Calculated properties

Q: What does r2SCAN+rVV10 give for Fe1 La4 Sb2 Se10 [Pbcm, orthorhombic]?
A: The normalized first moment of the occupied Sb 5s projected density of states about the VBM is -9.40 eV, the per-atom electron population of the occupied Sb(5p) states is 2.5, the per-atom electron population of the occupied Se(4p) states is 4.6 and the normalized first moment of the occupied Se 4p projected density of states about the VBM is -3.15 eV.

Task: estimate the r2SCAN+rVV10 result for intermetallic Cs$_{2}$CaYbBi$_{2}$ [P$\bar{4}$m2, tetragonal].
Answer: normalized first moment of the occupied Bi 6s projected density of states about the VBM -10.71 eV, per-atom electron population of the occupied Bi(6p) states 4.5 and normalized first moment of the occupied Bi 6p projected density of states about the VBM -2.10 eV

Q: What does r2SCAN give for Gd6Al2SiS14 [P3]?
A: The normalized first moment of the occupied S 3p projected density of states about the VBM is -2.14 eV.

Task: estimate the r2SCAN+rVV10 result for Tl$_{3}$Nd$_{2}$DyS$_{6}$ (thallium neodymium dysprosium sulfide) [C2/m, monoclinic].
Answer: normalized first moment of the occupied S 3p projected density of states about the VBM -2.48 eV

Task: estimate the r2SCAN result for AgZn$_{2}$AlS$_{4}$ (silver zinc aluminum sulfide) [I$\bar{4}$2m, tetragonal].
Answer: normalized first moment of the occupied S 3p projected density of states about the VBM -2.85 eV

Q: What does r2SCAN+rVV10 give for C1 Cl2 Lu2 [R$\bar{3}$m, rhombohedral]?
A: The normalized first moment of the occupied Cl 3p projected density of states about the VBM is -4.11 eV.

Q: What does r2SCAN+U+rVV10 give for CsTl$_{2}$CuBr$_{5}$ (cesium thallium copper bromide) [I422, tetragonal]?
A: The normalized first moment of the occupied Cu 3d projected density of states about the VBM is -3.29 eV, the per-atom electron population of the occupied Br(4p) states is 5.5 and the normalized first moment of the occupied Br 4p projected density of states about the VBM is -1.74 eV.

Task: estimate the r2SCAN+rVV10 result for Cs$_{3}$AcSc$_{2}$Te$_{6}$ (cesium actinium scandium telluride) [C2/m, monoclinic].
Answer: normalized first moment of the occupied Ac 5f projected density of states about the VBM -2.57 eV, per-atom electron population of the occupied Te(5s) states 1.8, normalized first moment of the occupied Te 5s projected density of states about the VBM -10.11 eV, per-atom electron population of the occupied Te(5p) states 4.8 and normalized first moment of the occupied Te 5p projected density of states about the VBM -1.59 eV

Q: What does r2SCAN+rVV10 give for Cs$_{3}$Ba$_{2}$NpS$_{6}$ (cesium barium neptunium sulfide) [C2/m, monoclinic]?
A: The normalized first moment of the occupied Np 5f projected density of states about the VBM is -0.99 eV, the per-atom electron population of the occupied S(3p) states is 5.0 and the normalized first moment of the occupied S 3p projected density of states about the VBM is -1.51 eV.

Task: estimate the r2SCAN+rVV10 result for Sr2GeTe2S2 [P21/m].
Answer: normalized first moment of the occupied Te 5p projected density of states about the VBM -1.95 eV, per-atom electron population of the occupied S(3p) states 5.0 and normalized first moment of the occupied S 3p projected density of states about the VBM -3.03 eV

Task: estimate the r2SCAN+rVV10 result for CrAsS3 [Pnma].
Answer: normalized first moment of the occupied S 3p projected density of states about the VBM -3.17 eV

Q: What does r2SCAN+rVV10 give for alpha-GeTe?
A: The normalized first moment of the occupied Te 5p projected density of states about the VBM is -3.28 eV.

Q: What does r2SCAN+rVV10 give for TlAuBr$_{6}$ (thallium gold bromide) [P$\bar{1}$, triclinic]?
A: The normalized first moment of the occupied Br 4p projected density of states about the VBM is -1.52 eV.

Q: What does r2SCAN+U give for Rb2NaUI6 [P21/c]?
A: The normalized first moment of the occupied I 5p projected density of states about the VBM is -2.36 eV.

Task: estimate the r2SCAN+rVV10 result for La$_{2}$HgI$_{6}$ (lanthanum mercury iodide) [P$\bar{3}$1m, trigonal].
Answer: normalized first moment of the occupied I 5p projected density of states about the VBM -2.49 eV

Q: What does r2SCAN+rVV10 give for RbAg$_{2}$NbSe$_{4}$ (rubidium silver niobium selenide) [Ama2, orthorhombic]?
A: The normalized first moment of the occupied Se 4p projected density of states about the VBM is -2.47 eV.

Q: What does r2SCAN+U give for CsCePdCl$_{6}$ (cesium cerium palladium chloride) [C2, monoclinic]?
A: The normalized first moment of the occupied Pd 4d projected density of states about the VBM is -2.55 eV, the per-atom electron population of the occupied Cl(3p) states is 5.4 and the normalized first moment of the occupied Cl 3p projected density of states about the VBM is -3.04 eV.

Task: estimate the r2SCAN+rVV10 result for Br12 Pb7 Se1 [R$\bar{3}$, rhombohedral].
Answer: normalized first moment of the occupied Br 4p projected density of states about the VBM -1.95 eV

Task: estimate the r2SCAN+rVV10 result for Rb$_{2}$NaNp$_{3}$S$_{8}$ (rubidium sodium neptunium sulfide) [Pc, monoclinic].
Answer: normalized first moment of the occupied S 3p projected density of states about the VBM -1.97 eV

Task: estimate the r2SCAN+rVV10 result for Al2 Mg1 Se3 Te1 [P1, triclinic].
Answer: normalized first moment of the occupied Se 4p projected density of states about the VBM -2.27 eV

Q: What does r2SCAN+rVV10 give for Cu1 S3 Sn2 Te1 [R$\bar{3}$m, rhombohedral]?
A: The normalized first moment of the occupied Te 5s projected density of states about the VBM is -10.97 eV, the per-atom electron population of the occupied Te(5p) states is 4.3, the normalized first moment of the occupied Te 5p projected density of states about the VBM is -2.43 eV, the per-atom electron population of the occupied S(3p) states is 4.7 and the normalized first moment of the occupied S 3p projected density of states about the VBM is -3.47 eV.

Task: estimate the r2SCAN+rVV10 result for NaCdInCl$_{4}$ (sodium cadmium indium chloride) [P2$_{1}$/m, monoclinic].
Answer: normalized first moment of the occupied Cl 3p projected density of states about the VBM -2.33 eV

Q: What does r2SCAN+U+rVV10 give for Na$_{2}$CeTiCl$_{8}$ (sodium cerium titanium chloride) [P2/m, monoclinic]?
A: The normalized first moment of the occupied Cl 3p projected density of states about the VBM is -3.79 eV.

Q: What does r2SCAN+rVV10 give for Mn1 S6 Sb4 Se1 [C2/m, monoclinic]?
A: The normalized first moment of the occupied Se 4p projected density of states about the VBM is -2.55 eV, the per-atom electron population of the occupied S(3p) states is 4.7 and the normalized first moment of the occupied S 3p projected density of states about the VBM is -3.33 eV.